Simulation summary

| Compound | Space group | System | Method | Remark | Thermopower at 600 K for a doping level of 1e+18 cm⁻³ [uV/K] | Thermopower at 600 K for a doping level of 1e+19 cm⁻³ [uV/K] | Thermopower at 600 K for a doping level of 1e+20 cm⁻³ [uV/K] | Thermopower at 600 K for a doping level of 1e+21 cm⁻³ [uV/K] |
|---|---|---|---|---|---|---|---|---|
| Sr2Ti6O11N2 | Cm | mobile holes (h⁺) | r²SCAN+SOC | The holes are so heavy that they may hop rather than move in bands, which the calculation assumes | 762 | 563 | 365 | 169 |
| yttrium indium oxide (YInO3) | R-3c | mobile holes (h⁺) | HSE06+SOC | - | 785 | 586 | 388 | 193 |
| PtGeSe3 | C2/m | electrons | HSE06+SOC | - | -459 | -265 | -108 | -73 |
| WAl5 | P6322 | conduction electrons | r²SCAN+SOC | The undoped crystal's own electrons and holes change the coefficient by 10 μV/K or more up to 10²¹ per cm³ at 300 K, up to 10²¹ at 600 K and up to 10²¹ at 900 K, and the second set's often at heavier doping and lower temperature too. Those values hang on the overlap, and on giving electrons and holes the same relaxation time. HSE06 gives these bands no gap | -3 | -3 | -3 | -3 |